DFT results

DFT-PBEsol run on Au4RhSc (C2/m, No. 12) finished: V/N = 17 Å³/atom
PET-OMat-S (machine-learned potential) run on AlPt2Zr2Sb (I-42d, No. 122) finished: V/N = 21 Å³/atom
DFT (LDA) run on Ag2MgSiSe4 (I-42m, No. 121) finished: V/N = 24 Å³/atom
PET-OMat-S (machine-learned potential) run on RbLiHgTe (F-43m) finished: V/N = 33 Å³/atom